Simulation summary

formula  space group  method  remark  result
Rb3LiI8  Cm  GGA-PBEsol  doubtful  hole mass (harmonic mean over directions) 0.517 m_e
Nb2Si  P-62m  r²SCAN-L  -  volume 16.5 Å³ per atom
MgCdGe2Bi3As  P1  GGA-PBEsol  -  mean distance from Bi to its 4 nearest neighbours 2.816 Å
BaCaS2  P6_3/mmc  PET-MAD-S 1.6+D3(BJ) (machine-learned potential)  -  volume 27.1 Å³ per atom